| Compound | System | Functional | Remark | Result |
|---|---|---|---|---|
| SiCl4 adsorbed on bare β-Si3N4(0001) | coverage 0.67 per nm², intact | r2SCAN+rVV10 | not checked against measurements; the surface is metastable, as it has a lower form; at best metastable, as a reacted form is lower in r2SCAN+rVV10 | ΔE_ads (negative means binding) -2.90 eV |
| NH₃ on clean Co(0001) | molecular adsorption, coverage 1.19 nm⁻² | r2SCAN+rVV10 | this method missed its lab check | ΔE_ads (negative means binding) -0.98 eV |
| CoCp2 adsorbed on Si(100)-(2×1), with one Cl on each dimer atom | molecular adsorption, coverage 0.85 nm⁻² | r2SCAN+rVV10 | not checked against measurements; the gap nearly closes, so it's sensitive to the cell and method | ΔE_ads (negative means binding) -0.92 eV |
| SiH₃(NiPr₂) on clean amorphous InGaZnO₄ | molecular adsorption, coverage 0.86 nm⁻² | r2SCAN+rVV10 | not checked against measurements; partly dissociated, with a bond stretched by over 18%; one small patch, and a learned potential made the glass; at best metastable, as a reacted form is lower in r2SCAN+rVV10; a bond of the surface opens | ΔE_ads (negative means binding) -1.79 eV |
| Ru(acac)2(CO)2 adsorbed on Ru(0001) precovered with 1.9 acac per nm² | 1.59 nm² cell, acac: acetylacetonate | rev-vdW-DF2 | this method missed its lab check on clean surfaces | binding energy to the surface (negative if bound) -2.20 eV; change in E_ads with respect to the pristine surface (positive = less strongly bound) 0.68 eV |
| Hf(NEtMe)4 adsorbed on amorphous SiO2 with 4.1 OH per nm² | molecular adsorption, coverage 0.69 nm⁻² | ωB97M-V//r2SCAN+rVV10 | the same calculation in r2SCAN+rVV10 missed its lab check; one small patch, and a learned potential made the glass; the surface is metastable, as it has a lower form; at best metastable, as a reacted form is lower in r2SCAN+rVV10 | ΔE_ads (negative means binding) -1.72 eV |
| ZnEt2 adsorbed on bare α-MoO3(010) | coverage 0.77 per nm², intact | r2SCAN+rVV10 | not checked against measurements; the program warned about an electronic state; the gap nearly closes, so it's sensitive to the cell and method; at best metastable, as a reacted form is lower in r2SCAN+rVV10 | ΔE_ads (negative means binding) -0.96 eV |
| GeH4 adsorbed on fluorinated monoclinic HfO2(-111), with 18.3 F per nm² | coverage 0.76 per nm², intact | RPBE-D3//r2SCAN+rVV10 | not checked against measurements; the surface is metastable, as it has a lower form | ΔE_ads (negative means binding) -0.17 eV |
| NH3 adsorbed on bare WC(0001), ending in W | coverage 1.14 per nm², intact | vdW-DF2 | the same calculation in r2SCAN+rVV10 missed its lab check | ΔE_ads (negative means binding) -0.98 eV |
| NO adsorbed on Al-terminated Al3Ti(110) | - | optB88-vdW//rev-vdW-DF2 | the same calculation in rev-vdW-DF2 missed its lab check | binding energy to the surface (negative if bound) -3.19 eV; E_f [NH₃(g)/H₂O(g)/H₂(g) reference] 0.91 eV |
| EtOH adsorbed on 4H-SiC(0001), with one H on each top Si atom | molecular adsorption, coverage 1.02 nm⁻² | ωB97M-V//r2SCAN+rVV10 | not checked against measurements | ΔE_ads (negative means binding) -0.25 eV |
| CF₄ on bare C54-phase TiSi₂(001) | molecular adsorption, coverage 0.64 nm⁻² | optB88-vdW | not checked against measurements; the thin slab distorts; the surface is metastable, as it has a lower form | ΔE_ads (negative means binding) -0.30 eV |
| AlMe3 adsorbed on GaN(0001), with three F for every four top Ga atoms | coverage 0.95 per nm², intact | r2SCAN+rVV10 | not checked against measurements; the slab has an unscreened polarization field; counts from the monomer, though the vapour can be largely dimers; at best metastable, as a reacted form is lower in r2SCAN+rVV10; a bond of the surface opens | ΔE_ads (negative means binding) -3.51 eV |
| HCN on Ir(111) with 3.9 preadsorbed C atoms per nm² | surface cell area 1.03 nm² | optB88-vdW//rev-vdW-DF2 | the same calculation in rev-vdW-DF2 missed its lab check on clean surfaces; the search may have missed a lower arrangement of the layer | binding energy to the surface (negative if bound) -1.01 eV; change in E_ads with respect to the pristine surface (positive = less strongly bound) 0.26 eV |
| HF adsorption complex on OH-covered amorphous Ta₂O₅, with 4.7 OH groups/nm² | molecular adsorption, coverage 0.79 nm⁻² | rev-vdW-DF2//r2SCAN+rVV10 | not checked against measurements; one small patch, and a learned potential made the glass; the surface is metastable, as it has a lower form | ΔE_ads (negative means binding) -0.86 eV |
| atomic O adsorbed on bare InAs(110) | coverage 0.64 per nm² | ωB97M-V//r2SCAN+rVV10 | the same calculation in r2SCAN+rVV10 missed its lab check; a bond of the surface opens | ΔE_ads (negative means binding) -3.96 eV; energy of adsorption from half an isolated O₂ molecule -1.29 eV |
| bis(hexafluoroacetylacetonato)palladium adsorbed on bare Cu(111) | molecular adsorption, coverage 0.67 nm⁻² | vdW-DF2 | the same calculation in r2SCAN+rVV10 missed its lab check | ΔE_ads (negative means binding) -0.87 eV |
| Hacac adsorbed on Al/Sc-terminated Al3Sc(111) | Hacac: acetylacetone (enol) | RPBE//rev-vdW-DF2 | the same calculation in rev-vdW-DF2 missed its lab check | binding energy to the surface (negative if bound) -0.17 eV; E_f [CH₄(g)/H₂O(g)/H₂(g) reference] 5.94 eV |
| NEt3 adsorbed on bare Mo(110) | molecular adsorption, coverage 0.89 nm⁻² | vdW-DF2 | the same calculation in r2SCAN+rVV10 missed its lab check | ΔE_ads (negative means binding) -0.67 eV |
| aniline adsorbed on fluorinated monoclinic ZrO2(-111), with 18.0 F per nm² | coverage 0.75 per nm², intact | r2SCAN+rVV10 | not checked against measurements; the surface is metastable, as it has a lower form; a bond of the surface opens | ΔE_ads (negative means binding) -1.40 eV |
| GaEt3 adsorbed on bare bixbyite Y2O3(111) | molecular adsorption, coverage 0.52 nm⁻² | ωB97M-V//r2SCAN+rVV10 | not checked against measurements | ΔE_ads (negative means binding) -2.55 eV |
| H₂S/α-Al₂O₃(0001) adsorption system, fluorinated surface with 15.3 bridging fluorine atoms/nm² | molecular adsorption, coverage 0.73 nm⁻² | ωB97M-V//r2SCAN+rVV10 | not checked against measurements | ΔE_ads (negative means binding) -0.16 eV |
| MeOH adsorbed on bare Ti(0001) | coverage 0.84 per nm², intact | rev-vdW-DF2 | the same calculation in r2SCAN+rVV10 missed its lab check; the program warned about an electronic state; at best metastable, as a reacted form is lower in r2SCAN+rVV10 | ΔE_ads (negative means binding) -1.04 eV |
| Al(CH₃)F₂/γ-TiAl(110) (Al-terminated) | - | r2SCAN+rVV10//rev-vdW-DF2 | the same calculation in rev-vdW-DF2 missed its lab check; the slab's lower magnetic state isn't used | binding energy to the surface (negative if bound) -2.18 eV; energy of formation from Al(s), CH₄(g), HF(g) and H₂(g) -4.21 eV |